First-principles data

When monoclinic C₁₂H₁₇OP in P2₁ is calculated with r2SCAN+rVV10, the elastic constant (C44) is 3.2 GPa, the elastic constant (C55) is 6.5 GPa, the elastic constant (C66) is 2.7 GPa, the elastic constant (C15) is 0.4 GPa, the elastic constant (C25) is 0.0 GPa and the elastic constant (C35) is 3.7 GPa. When tetragonal SiTi₃ in I4̄ is calculated with r2SCAN meta-GGA, the elastic constant (C11) is 215 GPa, the elastic constant (C12) is 110 GPa, the elastic constant (C13) is 69.8 GPa, the elastic constant (C33) is 240 GPa, the elastic constant (C44) is 61.2 GPa and the elastic constant (C66) is 71.5 GPa. When orthorhombic Al₄CuRhSc₂ in Amm2 is calculated with r2SCAN meta-GGA, the elastic constant (C44) is 56.0 GPa, the elastic constant (C55) is 75.3 GPa and the elastic constant (C66) is 106 GPa. When monoclinic C₄H₆Cl₂CuN₂O₂ in Pc is calculated with r2SCAN+rVV10, the elastic constant (C46) is 3.1 GPa. When triclinic Cs₂In₂O₁₆Te₆ in P1̄ is calculated with r2SCAN meta-GGA, the elastic constant (C24) is -1.9 GPa, the elastic constant (C25) is -1.4 GPa, the elastic constant (C26) is 7.1 GPa, the elastic constant (C34) is 2.0 GPa, the elastic constant (C35) is -3.0 GPa and the elastic constant (C36) is 3.7 GPa. We ran r2SCAN+U on purple bronze Mo₆O₁₇Tl and found that its elastic constant (C11) is 165 GPa, its elastic constant (C12) is 62.4 GPa, its elastic constant (C13) is 36.4 GPa, its elastic constant (C33) is 63.3 GPa, its elastic constant (C44) is 36.1 GPa and its elastic constant (C14) is 7.5 GPa. We ran r2SCAN+rVV10 on triclinic C₈H₆O₆Pb in P1̄ and found that its elastic constant (C45) is -1.7 GPa, its elastic constant (C46) is 3.6 GPa and its elastic constant (C56) is -0.9 GPa. We ran r2SCAN meta-GGA on Cu3TaSe2S2 in Cmm2 and found that its elastic constant (C11) is 81.0 GPa, its elastic constant (C12) is 31.4 GPa, its elastic constant (C13) is 16.2 GPa, its elastic constant (C22) is 70.0 GPa, its elastic constant (C23) is 15.7 GPa and its elastic constant (C33) is 88.2 GPa. When orthorhombic MnN₃Th₂ in Immm is calculated with r2SCAN meta-GGA, the elastic constant (C44) is 125 GPa, the elastic constant (C55) is 92.0 GPa and the elastic constant (C66) is 97.7 GPa. When trigonal NiO₆SbV in P3̄1c is calculated with r2SCAN+U, the elastic constant (C11) is 321 GPa, the elastic constant (C12) is 155 GPa, the elastic constant (C13) is 81.5 GPa, the elastic constant (C33) is 189 GPa, the elastic constant (C44) is 59.7 GPa and the elastic constant (C15) is -2.9 GPa. When monoclinic BaBiLaO₆Sr in Pc is calculated with r2SCAN meta-GGA, the elastic constant (C44) is 48.7 GPa, the elastic constant (C55) is 37.4 GPa, the elastic constant (C66) is 50.5 GPa, the elastic constant (C15) is -7.9 GPa, the elastic constant (C25) is 11.7 GPa and the elastic constant (C35) is -13.6 GPa. When triclinic Bi₅O₉Sr in P1 is calculated with r2SCAN+rVV10, the elastic constant (C24) is 7.4 GPa, the elastic constant (C25) is -1.0 GPa, the elastic constant (C26) is 5.1 GPa, the elastic constant (C34) is 1.1 GPa, the elastic constant (C35) is 0.8 GPa and the elastic constant (C36) is -0.2 GPa. When hexagonal AgBaZn in P6₃/mmc is calculated with r2SCAN meta-GGA, the elastic constant (C11) is 52.4 GPa, the elastic constant (C12) is 40.4 GPa, the elastic constant (C13) is 25.0 GPa, the elastic constant (C33) is 37.1 GPa and the elastic constant (C44) is 10.7 GPa. We ran r2SCAN meta-GGA on monoclinic ClO₄PrS in P2₁/c and found that its elastic constant (C46) is -4.9 GPa. We ran r2SCAN meta-GGA on trigonal Ga₂H₂Sr in P3̄m1 and found that its elastic constant (C11) is 140 GPa, its elastic constant (C12) is 25.9 GPa, its elastic constant (C13) is 18.0 GPa, its elastic constant (C33) is 73.6 GPa, its elastic constant (C44) is 45.1 GPa and its elastic constant (C14) is -12.7 GPa. When monoclinic KLiO₂Zn in C2/m is calculated with r2SCAN meta-GGA, the elastic constant (C46) is 1.0 GPa.